Calculations on intermetallic Ba2ScRh3(10-11) surface (R-3m) with r2SCAN yield an E_surf of 0.52 J m-2. Calculations on intermetallic YRe2(0001) surface (P63/mmc) with PBE yield an E_surf of 2.10 J m-2. With r2SCAN+rVV10, we obtain for a (001) slab of cesium zinc oxide Cs2Zn5O6 (F222) an E_surf of 0.32 J m-2. With r2SCAN+rVV10, we obtain for the (110) surface of Yb3PtN (Pm-3m) an E_surf of 0.98 J m-2. With r2SCAN+rVV10, we obtain for a (0001) slab of cesium tantalum tin antimonide CsTa3SnSb4 (P6/mmm) (another cut) an E_surf of 0.33 J m-2. With PBE, we obtain for D022 Al3Hf(110) surface an E_surf of 1.76 J m-2. Calculations on the (110) surface of HfZr2 (Cmcm) with r2SCAN yield an E_surf of 1.82 J m-2. Calculations on a (10-11) slab of strontium molybdenum nitride SrMo2N3 (P-6m2) with r2SCAN+rVV10 yield an E_surf of 1.55 J m-2.